PBEsol run on ZnMgO₂ (P3m1, trigonal), +1% equibiaxial strain in (0001) finished: lattice constant a = 3.296 Å, lattice constant c = 15.25 Å, density = 4.225 g/cm³, mean distance to the nearest neighbour = 1.981 Å, shortest distance from O to its first shell of neighbours = 1.970 Å, longest distance from O to its first shell of neighbours = 2.002 Å
PBEsol run on ZnMg₂O₃ (Immm, orthorhombic), +3% equibiaxial strain in (001) finished: lattice constant a = 3.086 Å, lattice constant b = 4.356 Å, lattice constant c = 8.830 Å, density = 4.532 g/cm³, mean distance to the nearest neighbour = 2.126 Å, shortest distance from Zn to its first shell of neighbours = 2.152 Å
PBEsol run on IrRh2Al3 (C2/m), -2.4% biaxial strain in the (001) plane finished: lattice constant a = 8.231 Å, lattice constant b = 5.808 Å, lattice constant c = 6.756 Å, density = 10.35 g/cm³, mean distance to the nearest neighbour = 2.518 Å, shortest distance from Rh to its first shell of neighbours = 2.517 Å
r2SCAN run on CdGeBr₆, isolated sheet finished: lattice constant a = 6.737 Å, mean distance to the nearest neighbour = 2.537 Å, height between the outermost atoms = 2.956 Å
PBE run on Pt₂SnTiS₈ (C2/m, monoclinic), +2.4% equibiaxial strain in (001) finished: lattice constant a = 12.15 Å, lattice constant b = 7.384 Å, lattice constant c = 7.236 Å, density = 5.028 g/cm³, mean distance to the nearest neighbour = 2.438 Å, shortest distance from Pt to its first shell of neighbours = 2.410 Å
PBE run on LuYSi₂O₇ (C2, monoclinic) finished: lattice constant a = 6.868 Å, lattice constant b = 8.998 Å, lattice constant c = 4.779 Å, density = 4.968 g/cm³, mean distance to the nearest neighbour = 1.752 Å, β of the conventional cell = 102.0 °
PBE run on Ti₂ZrPb₃O₉ (P4mm, tetragonal), uniaxial strain ∥ [001]: +1.6% finished: lattice constant a = 3.903 Å, lattice constant c = 14.36 Å, density = 7.229 g/cm³, mean distance to the nearest neighbour = 2.032 Å, shortest distance from Pb to its first shell of neighbours = 2.491 Å, longest distance from Pb to its first shell of neighbours = 2.511 Å
PBE+D3(BJ) run on Mo₂Se₃Te (P3m1, trigonal), -0.75% equibiaxial strain in (0001) finished: lattice constant a = 3.306 Å, lattice constant c = 13.00 Å, density = 7.505 g/cm³, mean distance to the nearest neighbour = 2.558 Å, shortest distance from Mo to its first shell of neighbours = 2.523 Å, longest distance from Mo to its first shell of neighbours = 2.701 Å